compound; space group; method; result
Hf5ZrC; Cm, no. 8; PBEsol; volume 19.7 Å³ per atom
MgCu2SiS2Se2; Fmm2, no. 42; r2SCAN; static dielectric constant 8.8